Simulation summary

crystal  symmetry  method  refractive index n  observed
potassium tetrachloroplatinate (K2PtCl4)  P4/mmm, No. 123  r2SCAN, of the electrons alone  1.632  refractive index = 1.683 (at 589 nm, in the basal plane)